Simulation summary

rhombohedral Sb2InGaS6 (R3, rhombohedral) / HSE06 (remark: doubtful: the cell and its end members may not have kept one structure) / ΔE_mix vs. R3c SbInS3 and R3c SbGaS3: 5.802 meV/atom